DFT results

Formula & Space group & Method & Remark & Formation energy [eV per atom] \\
\hline
CaPd2Ga3 & P6/mmm, no. 191 & HSE06 & doubtful: it includes the strain energy of another functional's geometry & -0.75 \\